4H-SiC, defect pair of a silicon monovacancy and a gallium dopant on a silicon site, Si(h)–Si(h) pair, M = 2 μB (q = -1), M = 3 μB (q = -2); DFT (r2SCAN) (remark: the same atoms are lower as another defect; the spin is unsure; may be a broken-symmetry spin state; the pair isn't bound at some charges; such values missed their lab check); E(q = -1, R_eq of q = -2) − E(q = -1, R_eq of q = -1) 0.21 eV; mean number of phonons emitted (Huang–Rhys factor) on relaxing in charge state -1 from the charge -2 geometry 2.9; accepting-mode phonon energy ħΩ for charge state -1, along the -1/-2 configuration coordinate 53 meV; E(q = -2, R_eq of q = -1) − E(q = -2, R_eq of q = -2) 0.21 eV; mean number of phonons emitted (Huang–Rhys factor) on relaxing in charge state -2 from the charge -1 geometry 3.0; accepting-mode phonon energy ħΩ for charge state -2, along the -1/-2 configuration coordinate 54 meV
α-quartz SiO₂, defect pair of hydrogen in an interstitial position and a silicon monovacancy, total spin moment of 2 μB in the +1 charge state and 1 μB in the 0 charge state; hybrid DFT (HSE06) (remark: such values missed their lab check); E(q = 0, R_eq of q = +1) − E(q = 0, R_eq of q = 0) 4.24 eV
c-Si, rhodium substitutional; r²SCAN with HSE06 band edges (remark: unreliable, as a larger cell changes the relaxation energy greatly); reorganization energy for hole capture by the q = 0 defect 0.22 eV
HfZrO₄ in Pc, #7, defect pair of hydrogen in an interstitial position and a tantalum dopant on a hafnium site, spin magnetic moments of 0 and 1 μB in charge states 0 and -1, respectively, metastable in charge state -1; hybrid DFT (HSE06) (remark: such values missed their lab check); E(q = 0, R_eq of q = -1) − E(q = 0, R_eq of q = 0) 0.88 eV; mean number of phonons emitted (Huang–Rhys factor) on relaxing in charge state 0 from the charge -1 geometry 16; accepting-mode phonon energy ħΩ for charge state 0, along the 0/-1 configuration coordinate 48 meV; E(q = -1, R_eq of q = 0) − E(q = -1, R_eq of q = -1) 0.83 eV; mean number of phonons emitted (Huang–Rhys factor) on relaxing in charge state -1 from the charge 0 geometry 15; accepting-mode phonon energy ħΩ for charge state -1, along the 0/-1 configuration coordinate 46 meV
wurtzite GaN in P63mc, Zn on Ga's site next to a vacancy of Ga, net spin 0 μB at charge 0 and 1 μB at charge -1, in a metastable form at charge -1; hybrid DFT (HSE06) (remark: the same atoms are lower as another defect; such values missed their lab check); E(q = 0, R_eq of q = -1) − E(q = 0, R_eq of q = 0) 0.99 eV; mean number of phonons emitted (Huang–Rhys factor) on relaxing in charge state 0 from the charge -1 geometry 22; accepting-mode phonon energy ħΩ for charge state 0, along the 0/-1 configuration coordinate 41 meV; E(q = -1, R_eq of q = 0) − E(q = -1, R_eq of q = -1) 0.98 eV; mean number of phonons emitted (Huang–Rhys factor) on relaxing in charge state -1 from the charge 0 geometry 24; accepting-mode phonon energy ħΩ for charge state -1, along the 0/-1 configuration coordinate 38 meV
corundum (Al₂O₃), silicon dopant on an aluminum site, spin magnetic moments of 1 and 0 μB in charge states 0 and -1, respectively, metastable in charge state -1; hybrid DFT (HSE06) (remark: one charge is never the lowest (negative U); such values missed their lab check); E(q = 0, R_eq of q = -1) − E(q = 0, R_eq of q = 0) 1.82 eV; mean number of phonons emitted (Huang–Rhys factor) on relaxing in charge state 0 from the charge -1 geometry 24; accepting-mode phonon energy ħΩ for charge state 0, along the 0/-1 configuration coordinate 69 meV; E(q = -1, R_eq of q = 0) − E(q = -1, R_eq of q = -1) 1.64 eV; mean number of phonons emitted (Huang–Rhys factor) on relaxing in charge state -1 from the charge 0 geometry 22; accepting-mode phonon energy ħΩ for charge state -1, along the 0/-1 configuration coordinate 66 meV
m-HfO₂, defect pair of a nitrogen dopant on an oxygen site and a nitrogen dopant on an oxygen site, on O bonded to 3 Hf at 2.08 Å on average and O bonded to 3 Hf at 2.08 Å on average, magnetization 1 μB per cell at charge +1 and 0 μB per cell at charge 0; DFT (r2SCAN) (remark: it has rearranged away from the named sites; one charge is never the lowest (negative U); such values missed their lab check); E(q = +1, R_eq of q = 0) − E(q = +1, R_eq of q = +1) 1.44 eV; mean number of phonons emitted (Huang–Rhys factor) on relaxing in charge state +1 from the charge 0 geometry 59; accepting-mode phonon energy ħΩ for charge state +1, along the +1/0 configuration coordinate 21 meV; E(q = 0, R_eq of q = +1) − E(q = 0, R_eq of q = 0) 1.14 eV; mean number of phonons emitted (Huang–Rhys factor) on relaxing in charge state 0 from the charge +1 geometry 41; accepting-mode phonon energy ħΩ for charge state 0, along the +1/0 configuration coordinate 23 meV